Computed values

Na2ScSbTe4 [P2/m], Ti substituting for Sb, 1-in-4 replacement
functional: SCAN+rVV10
remark: doubtful
calculated largest gap near EF: 0.662 eV
calculated occupied-unoccupied gap: 0.662 eV